We ran LAK on r2SCAN geometries on a Zn atom (bonded to 4 O at 1.93 to 2.01 Å) in amorphous InGaZnO4 of low density (5.53 g/cm³) (defect-free, quenched sample 1) (remark: such values missed their lab check; a learned potential made the glass) and found that its ⁶⁷Zn quadrupole coupling constant (C_Q) is 28.1 MHz.

When a Zn atom (bonded to 4 O; 2.89 Å from the defect) at interstitial H (charge -1; as H on metal; nearest metals Zn at 1.7 Å, Zn at 1.8 Å, In at 2.8 Å, Zn at 2.9 Å and Zn at 3.1 Å) in non-crystalline In-Zn oxide of metal composition In:Zn = 1:1 is calculated with HSE06 on r2SCAN geometries (remark: such values missed their lab check; a learned potential made the glass; usually not the lowest form at this charge), the ⁶⁷Zn quadrupole coupling constant (C_Q) is 15.7 MHz.